Calculated properties

## Pd2GeO6, As substituting for O (next to 2 Ge and 1 Pd) in a sheet, 1 in 30
HSE06 results
remark: doubtful
valence band maximum below the vacuum level: 7.58 eV

## tetragonal FeSi2, silicon-site lead (PbSi), 1 in 16
PBEsol results
average DOS within approximately ±0.4 eV of the Fermi level: 0.449 states/eV per atom